gaseous SnF4(thf), name: tetrafluoro(tetrahydrofuran)tin
functional: G0W0@ωB97X-D3(BJ)//ωB97X-D3(BJ)
remark: not checked against measurements
ionisation energy of occupied level 8, counted from the highest, degenerate levels grouped: 14.8 eV
ionisation energy of occupied level 9, counted from the highest, degenerate levels grouped: 15.4 eV
ionisation energy of occupied level 10, counted from the highest, degenerate levels grouped: 15.9 eV
ionisation energy of occupied level 11, counted from the highest, degenerate levels grouped: 15.9 eV
ionisation energy of occupied level 12, counted from the highest, degenerate levels grouped: 16.4 eV
ionisation energy of occupied level 13, counted from the highest, degenerate levels grouped: 16.5 eV

gaseous TeMe2, name: dimethyltellurium
functional: G0W0@ωB97X-D3(BJ)//ωB97X-D3(BJ)
remark: not checked against measurements
ionisation energy of occupied level 8, counted from the highest, degenerate levels grouped: 23.3 eV